Simulation summary

[SG4] ScB4N5 (I-4m2), on the lattice of AlB4N5: computed band gap Eg = 0.00 eV
[PBEsol] Nb6C2O3N (Cm): computed band gap Eg = 0.00 eV